We ran r2SCAN with half a core hole on an O atom (neighbours Zn at 1.87 Å (which has 4 O), Zn at 1.93 Å (4 O), In at 2.07 Å (5 O)) in amorphous InGaZnO4 generated with a cooling rate of 3 K/ps (sample 1, generated by quenching, no defect introduced, smeared by 1 eV, energy axis anchored to the peak position measured for ZnO) (remark: not checked against measurements; a learned potential made the glass) and found that its maximum cross-section σ_max of the 1st of 3 O K-edge absorption peaks is 0.77 Mb, its oxygen K-edge photoabsorption cross section at peak 2 of 3 is 0.95 Mb and its oxygen K-edge X-ray absorption cross section at peak 3 of 3 is 1.04 Mb.